Calculated properties

Formula, Space group, Case, Functional, Result
Al2RhRu3Ti2, Pmm2, "W at the Ru position (W_{Ru}) (next to 2 Al, 2 Rh, 4 Ru and 6 Ti), 1 in 12", WC, average DOS within approximately ±0.4 eV of the Fermi level 0.517 states/eV per atom
Ta8Ge5, R-3m, "Al at the Ge position (Al_{Ge}) (12-fold site), 1 in 10", r²SCAN, average DOS within approximately ±0.4 eV of the Fermi level 0.542 states/eV per atom
Hf5N4, R-3m, "C at the N position (C_{N}) (site 2 of 2), 1 in 16", PBEsol, average DOS within approximately ±0.4 eV of the Fermi level 0.424 states/eV per atom
Ta4Zr3C7, C2/m, -, HSE06, average DOS within approximately ±0.4 eV of the Fermi level 0.213 states/eV per atom
Al2Au4Sr3, C2/m, -, PBEsol, average DOS within approximately ±0.4 eV of the Fermi level 0.562 states/eV per atom
SnPtPd, P-62m, "Zn at the Sn position (Zn_{Sn}) (next to 6 Pd and 3 Pt), 1 in 9", PBEsol, average DOS within approximately ±0.4 eV of the Fermi level 0.395 states/eV per atom
SnAgAu2, P4/mmm, "neutral missing Au atom (V_{Au}), 32-atom cell", vdW-DF-cx, average DOS within approximately ±0.4 eV of the Fermi level 0.316 states/eV per atom
Cu3Au-type Ni3Mn, -, "Sn at the Ni position (Sn_{Ni}), 1 in 24", r²SCAN, average DOS within approximately ±0.4 eV of the Fermi level 0.589 states/eV per atom; near-EF spin polarization -30.98 %; largest on-site spin moment 3.652 Bohr magnetons
Ga4PdPt3Y2, P-4m2, "neutral missing Pt atom (V_{Pt}) (4-fold site), 30-atom cell", r2SCAN+SOC, average DOS within approximately ±0.4 eV of the Fermi level 0.518 states/eV per atom
AgPd2W, P4/mmm, "neutral missing Ag atom (V_{Ag}), 32-atom cell", PBEsol, average DOS within approximately ±0.4 eV of the Fermi level 0.571 states/eV per atom
Tl2WCl4Br2, C2/m, "neutral Cl-on-Br antisite, 36-atom cell", LDA, average DOS within approximately ±0.4 eV of the Fermi level 0.788 states/eV per atom
Mg7ScRh2Ag6, I4mm, -, HSE06, average DOS within approximately ±0.4 eV of the Fermi level 0.280 states/eV per atom; mixing energy relative to Sc4RhAg3 and Mg4RhAg3 in the P4/mmm structure -29.58 meV per atom